Task: estimate the r2SCAN result for Co3Ni2Ir4 [C2/m].
Answer: magnetisation 0.95 T and spin polarisation at Fermi level -22 %

Q: What does r²SCAN+U give for Ti2OF5 [P3221]?
A: The magnetisation is 0.10 T.

Task: estimate the r²SCAN+rVV10 result for Na8I3Br4 [C2/m].
Answer: magnetisation 0.023 T and spin polarisation at Fermi level 45 %

Q: What does r²SCAN+U give for AgCrPuO6 [P-31c]?
A: The magnetisation is 0.31 T and the spin polarisation at Fermi level is 100 %.

Q: What does r²SCAN+U give for V6O13 (hexavanadium tridecaoxide) [C2/m]?
A: The magnetisation is 0.21 T and the spin polarisation at Fermi level is 100 %.

Task: estimate the r2SCAN result for V5RhIr4 [P4/mmm].
Answer: magnetisation 0.23 T and spin polarisation at Fermi level 0.0 %

Q: What does r2SCAN give for Sr4Cu [Pm-3m]?
A: The magnetisation is 0.007 T and the spin polarisation at Fermi level is -13 %.

Q: What does r²SCAN+U give for CsPuIrO6 [C2/m]?
A: The magnetisation is 0.056 T and the spin polarisation at Fermi level is 17 %.